Simulation summary

- amorphous In-Ga-Zn-O (In:Ga:Zn = 5:1:3), O atom (of those within 4 Å) whose 1s level changes most at an O vacancy (charge +2): r2SCAN with half a core hole (remark: such values missed their lab check; a learned potential made the glass; some sites aren't minima in HSE06; some sites include a lasting rearrangement of the glass) O K-edge XAS center-of-mass shift vs. the same atom with no defect (avg. of 16 sites) -0.04 eV, O K-edge absorption centroid shift relative to the same atom without the defect, minimum over 16 sites -0.43 eV, O K-edge absorption centroid shift relative to the same atom without the defect, maximum over 16 sites 0.42 eV, variability (1 SD) of the shift in the intensity-weighted mean energy of the O K-edge absorption across 16 sites 0.25 eV, mean O K-edge XAS centroid shift for the 3 sites bonded to 2 In and 2 Zn, relative to the same atom in the defect-free structure 0.04 eV, mean O K-edge XAS centroid shift for the 4 sites bonded to 3 In and 1 Zn, relative to the same atom in the defect-free structure -0.20 eV
- amorphous InGaZnO4 cooled from the melt at 3 K/ps, O atom (of those within 4 Å) whose 1s level changes most at an O vacancy (charge +2): r2SCAN with half a core hole (remark: such values missed their lab check; a learned potential made the glass; some sites aren't minima in HSE06; some sites include a lasting rearrangement of the glass) O K-edge XAS center-of-mass shift vs. the same atom with no defect (avg. of 16 sites) -0.09 eV, O K-edge absorption centroid shift relative to the same atom without the defect, minimum over 16 sites -0.62 eV, O K-edge absorption centroid shift relative to the same atom without the defect, maximum over 16 sites 0.44 eV, variability (1 SD) of the shift in the intensity-weighted mean energy of the O K-edge absorption across 16 sites 0.26 eV
- amorphous In-Ga-Zn-O (In:Ga:Zn = 4:2:3), O atom (of those within 4 Å) whose 1s level changes most at an O vacancy (charge +2): r2SCAN with a full core hole (remark: such values missed their lab check; a learned potential made the glass; some sites aren't minima in HSE06; some sites include a lasting rearrangement of the glass) O K-edge XAS center-of-mass shift vs. the same atom with no defect (avg. of 16 sites) -0.09 eV, O K-edge absorption centroid shift relative to the same atom without the defect, minimum over 16 sites -0.50 eV, O K-edge absorption centroid shift relative to the same atom without the defect, maximum over 16 sites 0.39 eV, variability (1 SD) of the shift in the intensity-weighted mean energy of the O K-edge absorption across 16 sites 0.20 eV
- amorphous In-Ga-Zn-O (In:Ga:Zn = 1:1:2), O atom (of those within 4 Å) whose 1s level changes most at an O vacancy (charge 0): r2SCAN with a full core hole (remark: such values missed their lab check; a learned potential made the glass; some sites may ionize in a larger cell; some sites aren't minima in HSE06; some sites include a lasting rearrangement of the glass) O K-edge XAS center-of-mass shift vs. the same atom with no defect (avg. of 16 sites) -0.01 eV, O K-edge absorption centroid shift relative to the same atom without the defect, minimum over 16 sites -0.38 eV, O K-edge absorption centroid shift relative to the same atom without the defect, maximum over 16 sites 0.67 eV, variability (1 SD) of the shift in the intensity-weighted mean energy of the O K-edge absorption across 16 sites 0.23 eV